DFT results

Calculations on cubic Y$_{3}$SnN (space group Pm-3m) with r2SCAN (remark: doubtful) yield a formation enthalpy of -1.24 eV per atom.
With HSE06, we obtain for tetragonal NbRu$_{5}$NiAl$_{5}$ (space group I-4m2) (remark: without LO-TO splitting) a highest Γ-point phonon frequency of 382 cm⁻¹.
With rev-vdW-DF2, we obtain for monoclinic HfZrSe$_{3}$Te (space group Pm) a theoretical band-gap energy of 0.00 eV.
Calculations on rhombohedral Cd$_{3}$Zn$_{2}$SSe$_{4}$ (space group R3m) with Stillinger-Weber (force field) yield a Hill shear modulus of 31.88 GPa, a Hill Young's modulus E$_{H}$ of 81.33 GPa, a C$_{11}$ of 113.7 GPa, a C$_{12}$ of 41.09 GPa, a C$_{13}$ of 33.88 GPa and a C$_{33}$ of 100.5 GPa.
Calculations on monoclinic Pb$_{7}$S$_{5}$Se$_{2}$ (space group C2/m) (+3% biaxial strain in (001), no Poisson relaxation) with HSE06 yield a theoretical minimum direct band gap of 1.022 eV, a ΔE vs. the undeformed cell of 18.32 meV atom⁻¹ and an average in-plane normal stress (+ tensile, − compressive) of 3.341 GPa.
With r2SCAN+SOC, we obtain for monoclinic Au$_{8}$Zn$_{2}$Al (space group C2/m) (-3% (100) biaxial strain) a density of states N(E) averaged over approximately E$_{F}$ ± 0.4 eV of 0.268 states/eV per atom.
With PBEsol, we obtain for trigonal Ti$_{3}$VC$_{2}$P$_{2}$ (space group P-3m1) an average volume per atom of 11.8 Å³/atom.
Calculations on tetragonal Mo$_{2}$FeB$_{2}$ (space group P4/mbm) (+2.4% (110) biaxial strain) with r2SCAN+rVV10 yield a net magnetization of 0.49 μB per atom.
Calculations on monoclinic V$_{2}$FeCo$_{3}$ (space group C2) with PBEsol+DMFT yield a maximum dynamically screened moment of a d shell in the paramagnetic state of 1.084 μ_B, a max. d-shell μ$_{inst}$ of 2.031 μ_B and a mass enhancement m*/m of 1.813.
Calculations on TiWMoCo (space group Imm2) with HSE06 (remark: doubtful: the cells may be in different spin or electronic states, so their differences needn't come from the stated change) yield a formation enthalpy of -0.03 eV per atom.
Calculations on trigonal Ag$_{8}$Li (space group P-3m1) with vdW-DF-cx yield a density of states N(E) averaged over approximately E$_{F}$ ± 0.2 eV of 0.277 states/eV per atom.
Calculations on orthorhombic TiRhCu (space group Cmcm) with PBEsol yield a cell length a of 3.337 Å, a b of 12.44 Å, a lattice parameter c of 3.889 Å, a crystal density of 8.817 g/cm³ and an average distance from each atom to its closest neighbor of 2.565 Å.
Calculations on orthorhombic In$_{4}$SiS$_{3}$ (space group Cmmm) with HISS+SOC (remark: doubtful: it includes the strain energy of another functional's geometry) yield an energy per atom referenced to the I4/mmm atomic arrangement of 39.13 meV atom⁻¹.
With SevenNet-0 (machine-learned potential), we obtain for Cs₂RhCl₂Br₄ (space group #139) a frequency of the lowest Γ-point optical mode (negative values denote imaginary frequencies) of 18.96 cm⁻¹.
With PBEsol, we obtain for orthorhombic VW$_{2}$Si$_{6}$ (space group Immm) (external pressure of 8 GPa) a density of states N(E) averaged over approximately E$_{F}$ ± 0.2 eV of 0.292 states/eV per atom.
Calculations on trigonal Ba$_{3}$Mg$_{2}$Cu$_{2}$Bi$_{4}$ (space group P-3m1) (+2% (0001) biaxial strain) with vdW-DF2 yield a ΔE vs. the undeformed cell of 5.749 meV atom⁻¹ and an average in-plane normal stress (+ tensile, − compressive) of 1.308 GPa.